Calculations on the (10-1) surface of CuGa7Si8O28 (P1) with r²SCAN (remark: may be polar) yield a surface energy γ of 1.10 J/m^2.
With r2SCAN+rVV10, we obtain for Hf₃Ni₄As₄ (Pm) a computed E_gap of 0.00 eV.
With the study of doping limits (r2SCAN, against HSE06's band edges), we obtain for Ag₂GeTeO₆ (R3) an n-type Fermi-level pinning position below the conduction band edge of -0.09 eV and a lowest Fermi level attainable by p-type doping, referenced to the VBM of 0.89 eV.
Calculations on a (101)-oriented tetragonal Sr₂NiWO₆ surface with r2SCAN+U (remark: may be polar) yield a surface energy γ of 1.83 J/m^2.
Calculations on a (010)-oriented ZnSb₄(NH₃)₆S₇ surface (P-1) with r2SCAN+rVV10 yield an electron affinity Eea calculated with a semilocal XC functional of 3.51 eV and an ionization energy (IE) calculated with a semilocal XC functional of 5.56 eV.
Calculations on PbCd₇Zn₈Se₈S₈ (P1) with r²SCAN yield an E_form of -0.75 eV atom⁻¹.
With r²SCAN, we obtain for CdHfO₃ (Pnma) a net spin moment of 0.00 μB/atom.
With r2SCAN+rVV10, we obtain for La₂HfSe₅ (Pnma) a static k value of 21.3.
Calculations on ordered In₀.₈₇₅Al₀.₁₂₅Sb (F-43m) with r2SCAN+rVV10 yield an elongation of the equilibrium crystal shape of 1, an ECS flatness of 1, a mean surface energy of the equilibrium morphology of 0.587 J/m^2, an E_form (5 nm NP) of -0.041 eV atom⁻¹ and a Wadell sphericity of the Wulff polyhedron of 0.94.
Calculations on La₆WO₁₂ (R-3) with GGA-PBEsol yield an E_form of -3.30 eV atom⁻¹. When La6WO12 (phase not stated) is measured, the formation enthalpy is -6412 kJ/mol.
Calculations on neutral V_Cd in Na₂CdS₂ (P3m1) with r2SCAN+rVV10 yield a total magnetic moment difference (cell with one vacancy minus perfect cell) of 0.00 μB.
Calculations on interstitial S in Ba7Bi4O (C2/m) with the study of a defect (r2SCAN+rVV10, against HSE06's band edges) yield an energy of formation of the defect with the Fermi energy at the gap centre, in the growth limit that favours it of 1.36 eV and an interstitial E_f at EF = Eg/2 (elemental chemical potential) of -2.54 eV.
Calculations on Co3AlSi5 (Imm2) with r²SCAN yield a density ρ of 4.94 g/cc, a ΔE vs. competing phases of 34 meV atom⁻¹, an E_coh per atom of 4.95 eV atom⁻¹ and a DOS(EF) of 0.45 per eV per atom.
With r²SCAN, we obtain for Nb₈Fe (Fmmm) a net spin moment of 0.00 μB/atom.
With r²SCAN, we obtain for a (11-20)-oriented Na₂TlGdCl₆ surface (R-3) a surface energy γ of 0.17 J/m^2.
With r²SCAN, we obtain for MnCuAl₂ (I4/mmm) an atomic volume of 13.4 Å³ per atom.
Calculations on Cs₂Ti₅O₁₁ (C2/m) with r2SCAN+U yield a density ρ of 3.98 g/cc and a ΔE vs. competing phases of 2 meV atom⁻¹.
Calculations on Caᵢ in wurtzite InAs with a hydrogen-like model (on r2SCAN+rVV10's band mass) (remark: a hydrogen-like estimate) yield a donor depth below Ec of 0.00 eV and an ionisation energy of the defect's deepest level with respect to the closer band edge of 0.01 eV.
With r²SCAN, we obtain for InB₃O₆ (Ibam) a K0 of 162 GPa.
Calculations on a (0001)-oriented ScInTe₃ surface (R3m) with r2SCAN+rVV10 (remark: may be polar) yield a surface energy γ of 0.23 J/m^2.
With r²SCAN, we obtain for a (110)-oriented Heusler Co₂TaGa surface (remark: on (110), with the saddle 0.43 eV below the gas) a dissociative adsorption barrier of gas-phase H₂ (r2SCAN) of 0 eV.
With r2SCAN+rVV10, we obtain for KNd2AgS4 (Cmcm) (remark: 4f moments left out) a net spin moment of 0.00 μB/atom.
With HSE06, as a correction to r2SCAN+rVV10, we obtain for a (001)-oriented Cu₂CdSiTeSe₃ surface (Cm) (remark: from the mean of two faces 0.3 eV apart) an ionization energy (HSE06) of 5.20 eV and a depth of the HSE06 conduction band minimum below the vacuum level of 3.78 eV.
Calculations on CdC5N4H5Cl3 (P21/c) with r2SCAN+rVV10 yield a K0 of 24 GPa.
With r²SCAN, we obtain for YNiGe (Pnma) a shear modulus of 63 GPa and a Young's modulus of elasticity of 160 GPa.
Calculations on La₂O₂Te (I4/mmm) with DD-r2SCANH with spin-orbit coupling yield a lowest direct band-to-band transition energy minus band gap in DD-r2SCANH of 0.16 eV.
With an estimate of Ce³⁺'s light (r2SCAN+U ΔSCF and a learned potential's force constants, scaled to measurement), we obtain for Ba₂GaHP₄O₁₄ (P-1) an estimated Ce³⁺ 5d→4f emission energy of 4.13 eV.
Calculations on a neutral Ru vacancy in K2RuONBr5 (Pnma) (Ru-rich) with r2SCAN+rVV10 yield a formation energy of 4.36 eV.
With r2SCAN+rVV10, we obtain for AuInSe₂ (I-42d) an E_form of -0.34 eV atom⁻¹.
With LDA, we obtain for ScAg₃Zn₈ (P3m1) an E_form of -0.15 eV atom⁻¹.
Calculations on a (110)-oriented NiTi₂O₅ surface (Cmcm) with r²SCAN yield an ionization energy of 6.17 eV.
Calculations on a (411)-oriented Sc₄Bi₃ surface (I-43d) with r²SCAN yield a surface energy γ of 0.87 J/m^2.